First-principles data

Q: What does hybrid DFT (HSE06) give for Al5Cu2Ni2Ru (110) (P4/mmm, #123) (8.4 Å thick)?
A: The vacuum work function is 4.8 eV.

Q: What does DFT-PBEsol give for ZnKSb (11-20) (P-6m2, #187) (4.5 Å thick)?
A: The conduction band minimum below the vacuum level is 2.5 eV.

Task: estimate the DFT-PBEsol result for a neutral tin vacancy in SnInPd4Ca2 (P-3m1, #164) (32 atoms/cell).
Answer: mean density of states in a window of roughly ±0.4 eV centred on EF 0.461 states/eV per atom

Q: What does DFT (r2SCAN) give for the (001) surface of Pt2AuAg8 (C2/m) (18.3 Å film)?
A: The mean nearest-neighbor separation is 2.798 angstrom, the slab thickness between the outermost nuclei is 17.84 angstrom and the shortest interatomic distance d_min is 2.715 angstrom.

Q: What does hybrid DFT (HSE06) give for Al2GaIn4N7 (Cm, #8)?
A: The calculated maximum gap around the Fermi energy is 1.658 eV and the calculated highest occupied to lowest unoccupied eigenvalue gap is 1.658 eV.

Q: What does MVS give for a (100) film of LuAu3 (about 7 Å thick)?
A: The vacuum work function is 4.1 eV.

Task: estimate the DFT (r2SCAN) result for Ag2Pd5Sc (100) (I4/mmm, #139) (4.0 Å thick).
Answer: vacuum work function 4.5 eV

Q: What does r²SCAN+SOC give for Zr substituting for Au in NbAu2 (P6/mmm) (8.33% Zr)?
A: The mean density of states in a window of roughly ±0.4 eV centred on EF is 0.592 states/eV per atom.

Task: estimate the DFT (r2SCAN) result for Zn6Ag5Au (Cmmm, #65) (remark: doubtful: the k-mesh, or the interpolation on it, may be too coarse).
Answer: a-axis lattice constant 4.297 angstrom, b lattice parameter 12.90 angstrom and c-axis length 6.721 angstrom

Task: estimate the hybrid DFT (HSE06) result for Al4GaLa3O12 (Cm, #8).
Answer: mean atomic volume 13 Å³ per atom

Task: estimate the DFT (r2SCAN) result for NiAuSb (110) (F-43m, #216) (6.4 Å thick).
Answer: mean nearest-neighbor separation 2.569 angstrom, slab thickness between the outermost nuclei 4.318 angstrom and shortest interatomic distance d_min 2.535 angstrom

Task: estimate the HISS result for a film with its surfaces parallel to the (10-10) planes of Na3Sr3Sb2Bi (thickness: approx. 14 Å, indexing: ordered cell).
Answer: calculated Eg^dir 1.011 eV

Task: estimate the DFT-PBEsol result for a neutral In vacancy (site 6 of 6) in In6Al2P7Sb (R3m) (48-atom cell) (remark: doubtful).
Answer: total magnetization of the cell 0.200 μB and max. atomic spin moment ms 0.054 μB

Task: estimate the hybrid DFT (HSE06) result for a sulfur-for-oxygen substitution (site 7 of 9) in LuYO3 (Cm, #8) (on 1 of 18 sublattice sites).
Answer: a-axis lattice constant 14.39 angstrom, b lattice parameter 3.423 angstrom, c-axis length 8.592 angstrom, average distance from the dopant site to its 4 nearest neighbors 2.516 angstrom and change in average atomic volume 4.537 %

Q: What does DFT-PBEsol give for Ni substituting for Co (site 3 of 3) in RuCo5Al6 (Cmmm) (5% Ni)?
A: The mean density of states in a window of roughly ±0.4 eV centred on EF is 0.362 states/eV per atom.

Task: estimate the DFT (r2SCAN) result for Zr2Mg (10-11) (C2/m, #12) (10.9 Å thick).
Answer: mean nearest-neighbor separation 3.062 angstrom, slab thickness between the outermost nuclei 8.975 angstrom and shortest interatomic distance d_min 2.991 angstrom